DFT results

r2SCAN gives beryllium dissolved at low concentration in ZrTa3C4 in No. 139 a C-site substitutional solution enthalpy of Be of 1.62 eV, a C-site substitutional solution enthalpy of Be at solute saturation of 1.88 eV and a Be_C defect relaxation volume ΔV_rel of 4.0 Å^3.